beta-AlLi in No. 227 was studied in DFT-PBE, where its density of states within about 0.2 eV of the Fermi level equals 0.183 states/eV per atom and its mean Fermi velocity equals 5.420 10⁵ m/s.
Within LDA (VWN), CoMnRu2 in No. 156 (on the lattice of MnFe2Co) is found to have a density of states within about 0.2 eV of the Fermi level of 0.930 states/eV per atom and a mean Fermi velocity of 4.002 10⁵ m/s.
Within DFT-PBE, Fe2CuNi5 in Pmmm (-0.5% biaxial strain in the (001) plane) is found to have a net moment of 1.11 μB/atom.
Within DFT-PBEsol, Zn2Mn2AsSb in P4mm is found to have a net moment of 0.04 μB/atom.
Within AM05, O4SnTi in No. 65 is found to have a volume of 11.5 Å³/atom.
As2BiO10Sb in No. 2 (-1% biaxial strain in the (100) plane) was studied in HSE06@PBE, where its calculated smallest direct gap equals 2.535 eV.
InAlN2 in P3m1 was studied in DFT-PBE, where its volume equals 13.3 Å³/atom.
Within DFT-PBEsol, LaScO3 in P3m1 is found to have a lowest optical phonon at the zone centre (negative if imaginary) of 133.7 cm⁻¹.
CaIrOS2 in No. 63 (at 5 GPa) was studied in DFT-PBE, where its volume equals 15.7 Å³/atom.
Ag2W3 in No. 69 (+1.2% biaxial strain in the (100) plane) was studied in DFT-PBEsol, where its calculated band gap equals 0.00 eV.
BaO6PbSn2 in No. 123 was studied in MACE-MPA-0 (machine-learned potential) (remark: without LO-TO splitting), where its top optical phonon equals 664 cm-1.
HfO4Sn in No. 115 (at 20 GPa) was studied in GW (G₀W₀@PBE), where its calculated smallest direct gap equals 3.747 eV.